Simulation summary

At the r²SCAN level, TiTa3Nb2Ru6 [P4mm] shows a near-Fermi-level density of states (DOS, window half-width ≈ 0.4 eV) of 0.762 states/eV per atom, a Hill-averaged shear modulus GH of 90.05 GPa, an E_VRH of 240.6 GPa, an elastic constant C11 of 407.3 GPa, an elastic constant C12 of 142.2 GPa and an elastic constant C13 of 187.9 GPa.

According to GGA-PBEsol, Hf2Zr6ON [I4/mmm, No. 139] has a near-Fermi-level density of states (DOS, window half-width ≈ 0.4 eV) of 0.804 states/eV per atom.